HSE06 predicts that MgCdY6Al4 (P4/mmm) (2 + 2 superlattice) has a computed energy gap of 0.00 eV. N12 gives Co2RhIrMo4 (P4/nmm) (superlattice period 2 + 2) a computed energy gap of 0.00 eV. MS-B86bl gives AlZn2Rh4Ti (P4/mmm) a computed energy gap of 0.00 eV. r2SCAN gives GaNbTaC (Pc) (superlattice period 2 + 2) a computed energy gap of 0.00 eV.